Computed values

According to r²SCAN, Cu2NiF9 (P321) has a bulk elastic modulus of 34 GPa.